- clean RuAl(110) slab, C atom (in C2H6Si; bonded to 3 H and Si; one of 2 alike) of reacted SiMe2Cl2 (split into C2H6Si (on Ru) and 2 × Cl (on Al and Ru)), θ = 1.00 nm⁻²: RPBE ΔSCF on r²SCAN+rVV10 geometries (remark: its lab check passed, but had no case like this; other products may be lower) core-level C 1s binding energy (from the Fermi level, calibrated to one measured line) 283.51 eV
- F-for-O substitution in a metal-insulator-metal structure of orthorhombic Hf0.5Zr0.5O2 with TiN(111) contacts, 1.4 Å from the outermost atomic plane of the electrode at interface 2, coordinated by 2 Hf and 3 Ti, 6.3×10¹³ cm⁻²: DFT (PBEsol) (remark: one site in one model; the defect moves or rebonds away from this site; the oxide holds a little charge at the Fermi level; only its sign was checked against measurements) shift of the electron barrier (positive if the effective work function rises) 0.00 eV
- α-cristobalite SiO2(101) terminated by 4.9 non-geminal single silanol groups per nm², reaction O-H* + SiMe2(NMe2)2 → O-SiMe2(NMe2)* + HNMe2 (first ligand exchange), 1.63 nm² surface cell: rev-vdW-DF2//r²SCAN+rVV10 (remark: r2SCAN+rVV10 missed its lab check on barriers; a higher saddle may lie on the way) activation barrier (from the adsorbed state) 0.51 eV, transition-state energy (relative to the separated reactants) -0.40 eV
- amorphous GaZnO_x (Ga/Zn = 5/1), O atom (bonded to 2 Ga and 1 Zn; 3.77 Å from the defect) at an O vacancy holding two H (charge +2; as one H on metal and a hydroxyl; the missing O was bonded to 3 Ga; nearest metals Ga at 1.8 Å, Ga at 1.9 Å, Ga at 2.2 Å, Ga at 3.4 Å and Ga at 3.7 Å): HSE06 on r²SCAN geometries (remark: such values missed their lab check; a learned potential made the glass) quadrupole coupling C_Q of ¹⁷O 5.91 MHz
- Cu2O(100) with 5.6 bridging OH/nm² (model of native copper oxide), HfCl4 adsorbed on a full inhibitor layer of butanethiol (bound by BuSH + OH* → C4H9S* + H2O; 5.6 per nm²), less one molecule per cell,, 1.43 nm² supercell: optB88-vdW//r²SCAN+rVV10 (remark: not checked against measurements) molecular adsorption energy (negative if bound) -0.55 eV
- (013) twin boundary in NiSi with the MnP structure: DFT (PBEsol) (remark: not checked against measurements) grain boundary energy 0.457 J/m²
- amorphous InZnO_x (In/Zn = 1/2), O atom (bonded to 3 In; to 3 In and 1 Zn without the defect; 2.76 Å from the defect) at an O vacancy holding one H (charge -1; as H on metal; the missing O was bonded to 1 In and 3 Zn; nearest metals In at 1.9 Å, Zn at 1.9 Å, Zn at 2.3 Å, Zn at 2.4 Å and Zn at 3.6 Å): r2SCAN meta-GGA (remark: such values missed their lab check; a learned potential made the glass; it may ionize in a larger cell; metals trap two of the electrons, and in HSE06 such forms are almost never as stable as charge +1) quadrupole coupling C_Q of ¹⁷O 1.50 MHz, field-gradient asymmetry η 0.89
- (111) face of Si with one Si–H bond per top-layer atom, ordered monolayer of the alkene C6H12 (Si-H* + R-CH=CH2 → Si-CH2CH2R*, R = butyl), coverage 5.21 molecules nm⁻², 2 per surface cell: BEEF-vdW on rev-vdW-DF2 geometries (remark: this kind of calculation missed its lab check; such changes were mostly too negative) change in work function on coating (the step in the vacuum level, with no band bending) -0.89 eV
- solid Cu(C8H14NO)2 (C8H14NO has SMILES CC([O-])=CC(C)=NC(C)C), molecular solid, C2/c, 2 f.u. per primitive cell: r²SCAN+rVV10//rev-vdW-DF2 (remark: the same calculation in rev-vdW-DF2 missed its lab check on differences between like compounds) static sublimation energy (no vibrations) 129.5 kJ/mol, sublimation enthalpy at 298 K 125.6 kJ/mol
- NbSe3 (niobium triselenide) (space group P2_1/m), structure optimized with r2SCAN, axes chosen so that c > a > b: PBEsol + Boltzmann transport with a constant mean free path (remark: the same calculation in r2SCAN missed its lab check; without dispersion, so weakly bound layers or chains may lie too far apart; so anisotropic that a polycrystal's value can lie far from the mean; numerically unsure, as it hardly conducts in one direction) ordinary weak-field Hall coefficient at 295 K (negative if electron-like) (averaged over directions) -45.4 ×10⁻¹⁰ m³/C
- post-abstraction complex for MoOF4 + H → MoOF3 + HF (gas phase), multiplicity = 2: ωB97X-D3(BJ) Mo-F distance (bond that the reaction breaks) 2.30 Å, Mo-F Mayer bond order (bond that the reaction breaks) 0.23, H-F distance (bond that the reaction forms) 0.94 Å, H-F Mayer bond order (bond that the reaction forms) 0.89
- SiI2N(CH3)2(ads) → SiIN(CH3)2(ads) + I(ads) on Si-terminated tetragonal MoSi2(112): harmonic transition-state theory on r²SCAN+rVV10//rev-vdW-DF2 (remark: the same calculation in rev-vdW-DF2 missed its lab check on barriers; the saddle has no imaginary mode on a rigid slab) log10 of the forward rate constant in s⁻¹ (200 °C) 11.9, log10 of the forward rate constant in s⁻¹ (300 °C) 12.0, log10 of the forward rate constant in s⁻¹ (400 °C) 12.1, log10 of the backward rate constant in s⁻¹ (300 °C, per site at unit coverages) 8.9
- the aqueous cleavage of the Si-O bond of Si(OSiH3)(OH)2-OSiH3 (a cluster model of SiO2) by water (helped by HF), 3 further explicit waters, etchant at 1 mol/L, associative path: ωB97M-V/SMD//B3LYP-D4 (remark: this method missed its lab check; the change with temperature is unreliable) Gibbs energy barrier at 80 °C (largest rise from the reactants or any minimum reached first) 102.9 kJ/mol, log10 of the Eyring rate per bond in s⁻¹ (80 °C, 1 mol/L of etchant) -2.4
- bare (0001)-oriented ruthenium surface, C atom (in CH3Zn; bonded to 3 H and Zn) of reacted ZnMe2 (split into CH3Zn (on Ru) and CH3 (on Ru)), θ = 0.99 nm⁻²: r²SCAN on r²SCAN+rVV10 geometries (remark: other products may be lower) Bader charge of C (ground state) -0.37 e
- Me-amd adsorbed on Al/Ni-terminated NiAl(110), Me-amd: N,N'-dimethylacetamidinate: rev-vdW-DF2 (remark: this method missed its lab check) formation energy (against CH4(g), NH3(g) and H2(g)) 3.18 eV
- Ir (iridium) (space group Fm-3m): PBEsol on rescaled r²SCAN geometries bulk density of states at the Fermi level 0.895 states/(eV atom)
- Sb replacing Si at the coincidence interface between Si-terminated CoSi2(111) and Si-terminated 3C-SiC(111), Γ = 1/1.10 atoms/nm², 9:13 interface supercell, twisted by 13.9°, SiC lattice strained 1.5% and 1.5%: r2SCAN meta-GGA (remark: not checked against measurements; an idealized interface, with no sites tried inside the SiC) free-surface segregation energy from a substitutional site in bulk CoSi2 (negative if bound) (solute on the CoSi2 fracture surface) -2.43 eV
- amorphous Ga2O3, O atom (bonded to 4 Ga; 2.89 Å from the defect) at an O vacancy holding two H (charge 0; as two H on metals; the missing O was bonded to 3 Ga; nearest metals Ga at 1.6 Å, Ga at 1.8 Å, Ga at 2.7 Å, Ga at 2.8 Å and Ga at 3.4 Å): LAK on r²SCAN geometries (remark: such values missed their lab check; a learned potential made the glass) quadrupole coupling C_Q of ¹⁷O -1.54 MHz
- cubic Y2O3 (space group Ia-3), Al on Y's site, on the 8a site with 6 O neighbours at a mean 2.28 Å: r2SCAN meta-GGA distance from the Al atom to its nearest neighbour, O (charge +3) 1.77 Å, displacement of the Al atom from the lattice site (charge +3) 0.63 Å, distance from the Al atom to its nearest neighbour, O (charge +1) 1.93 Å, displacement of the Al atom from the lattice site (charge +1) 0.14 Å, distance from the Al atom to its nearest neighbour, O (charge 0) 2.03 Å, displacement of the Al atom from the lattice site (charge 0) 0.01 Å
- gaseous SiH3Cl: PBE0-D3(BJ) dipole moment 1.29 D, HOMO energy -9.04 eV, calculated HOMO-LUMO gap 8.58 eV, zero-point energy 68.4 kJ/mol, standard entropy at 298 K 251 J/(mol K), harmonic wavenumber of the strongest infrared band 940 cm-1
- short-circuited Ru(0001)/wurtzite GaN(0001)/Ru(0001) capacitor, 8 cation planes thick, hcp Ru strained to fit the film, abrupt single-domain model: r²SCAN+rVV10 (remark: not checked against measurements) out-of-plane electric field in the film (negative if it opposes the polarization) 3.1 MV/cm
- gaseous AgI, name: silver monoiodide: ωB97M-V//ωB97X-D3(BJ) change in the cation's energy on relaxing from the neutral's geometry -0.07 eV, change in the anion's energy on relaxing from the neutral's geometry -0.12 eV
- AlCl3 adsorbed on Al/Co-terminated CoAl(110): rev-vdW-DF2 (remark: some starts fell apart, so it may be short-lived) shortest bond from adsorbate Al to surface Co 2.31 Å, shortest bond from adsorbate Al to surface Al 3.11 Å, shortest bond from adsorbate Cl to surface Al 2.69 Å, shortest bond from adsorbate Cl to surface Co 2.38 Å, longest Al-Cl bond length within the adsorbate 2.33 Å
- charge-compensated La/Ce co-doped polar orthorhombic HfO2 (Pca2_1) with La on 6.25% and Ce on 3.12% of cation sites and vacancies on 1.56% of O sites, σ = 0, single SQS configuration, Hf29La2CeO63: HSE06 hybrid DFT (remark: not checked against measurements) calculated band gap (counting any defect levels) 4.1 eV